DFT results

| Crystal | Symmetry | Case | Method | Remark | Result |
|---|---|---|---|---|---|
| trigonal PtP$_{2}$O$_{6}$F$_{2}$ | P$\bar{3}$ | at 600 K | r²SCAN+rVV10 | - | lattice thermal conductivity (k$_{L}$) 3.4 W m-1 K-1; monoisotopic lattice thermal conductivity 3.4 W m-1 K-1; lattice thermal conductivity of a polycrystal with 100 nm grains 2.5 W m-1 K-1; phonon thermal diffusivity D$_{ph}$ 1.2 mm²/s; volumetric specific heat at constant volume 2.89 MJ/(m³ K); anharmonic linewidth/frequency (heat-capacity-weighted, %) 4.4 |
| K2NiF4 | I4/mmm | at 300 K | r²SCAN+U | - | κ$_{lat}$ (a axis) 3.2 W m-1 K-1; LTC along the b-axis 3.2 W m-1 K-1; κ$_{lat}$ (c axis) 2.0 W m-1 K-1 |
| triclinic Y$_{2}$GeO$_{7}$C | P$\bar{1}$ | at 600 K | r2SCAN meta-GGA | - | lattice thermal conductivity (k$_{L}$) 2.0 W m-1 K-1; monoisotopic lattice thermal conductivity 2.0 W m-1 K-1; lattice thermal conductivity of a polycrystal with 100 nm grains 1.8 W m-1 K-1; phonon thermal diffusivity D$_{ph}$ 0.67 mm²/s; volumetric specific heat at constant volume 3.04 MJ/(m³ K); anharmonic linewidth/frequency (heat-capacity-weighted, %) 4.3 |
| tetragonal zinc tin phosphide ZnSnP$_{2}$ | P$\bar{4}$m2 | at 600 K | r2SCAN meta-GGA | - | κ$_{lat}$ (a axis) 22 W m-1 K-1; LTC along the b-axis 22 W m-1 K-1; κ$_{lat}$ (c axis) 19 W m-1 K-1 |
| rhombohedral magnesium platinum scandium oxide MgPtSc$_{2}$O$_{6}$ | R$\bar{3}$ | at 300 K | r2SCAN meta-GGA | - | κ$_{lat}$ (a axis) 12 W m-1 K-1; LTC along the b-axis 12 W m-1 K-1; κ$_{lat}$ (c axis) 14 W m-1 K-1 |
| MnHfBr6 | P-31c | at 300 K | r²SCAN+U+rVV10 | - | κ$_{lat}$ (a axis) 1.3 W m-1 K-1; LTC along the b-axis 1.3 W m-1 K-1; κ$_{lat}$ (c axis) 0.47 W m-1 K-1 |
| triclinic copper tin fluoride CuSnF$_{6}$ | P$\bar{1}$ | at 300 K | r2SCAN meta-GGA | - | lattice thermal conductivity (k$_{L}$) 3.9 W m-1 K-1; monoisotopic lattice thermal conductivity 3.9 W m-1 K-1; lattice thermal conductivity of a polycrystal with 100 nm grains 3.3 W m-1 K-1; phonon thermal diffusivity D$_{ph}$ 1.5 mm²/s; volumetric specific heat at constant volume 2.64 MJ/(m³ K); anharmonic linewidth/frequency (heat-capacity-weighted, %) 3.8 |
| GaMo$_{2}$C MAX phase | - | at 600 K | r2SCAN meta-GGA | metallic, and in good metals electrons carry most of the heat; by r2SCAN, their part is 23 W/(m K) at 300 K; the lattice part leaves out scattering by electrons, so may be too high | κ$_{lat}$ (a axis) 4.3 W m-1 K-1; LTC along the b-axis 4.3 W m-1 K-1; κ$_{lat}$ (c axis) 4.2 W m-1 K-1 |